Calculations on InGa3TeSe3 in P3m1 (-0.75% biaxial strain in the (0001) plane) with PBE+D3(BJ) yield a lowest Γ-point phonon frequency excluding acoustic modes (imaginary reported as negative) of 18.53 cm-1. With PBE, we obtain for ordered Mg0.5Zn0.5O in R3m, No. 160 (biaxially strained by -4.5% in the (0001) plane) a lowest Γ-point phonon frequency excluding acoustic modes (imaginary reported as negative) of 102.2 cm-1, a one-third of the trace of the high-frequency dielectric tensor of 3.759 and a zero-frequency electronic refractive index (directional average) of 1.939. With MACE-MPA-0 (machine-learned potential), we obtain for thorium gallium carbide (ThGa2C) in R-3m, No. 166 a lowest Γ-point phonon frequency excluding acoustic modes (imaginary reported as negative) of -230.7 cm-1. Calculations on cobalt nickel germanide (CoNiGe4) in R-3m, No. 166 with LDA yield a lowest Γ-point phonon frequency excluding acoustic modes (imaginary reported as negative) of 75.19 cm-1. Calculations on an ultrathin sheet of GeSe (in-plane ε_xx = ε_yy = +1.5%) with LDA yield a lowest Γ-point phonon frequency excluding acoustic modes (imaginary reported as negative) of 71.54 cm-1. With PET-OMat-S (machine-learned potential), we obtain for scandium yttrium nitride (ScYN2) in P4/mmm, No. 123 a lowest Γ-point phonon frequency excluding acoustic modes (imaginary reported as negative) of -118.7 cm-1. With PBEsol, we obtain for ZnGeN2 in R3m, No. 160 a lowest Γ-point phonon frequency excluding acoustic modes (imaginary reported as negative) of 119.0 cm-1. Calculations on NaInClI in R3m (at 2 GPa) with PBE yield a lowest Γ-point phonon frequency excluding acoustic modes (imaginary reported as negative) of 57.35 cm-1 and a one-third of the trace of the high-frequency dielectric tensor of 4.557.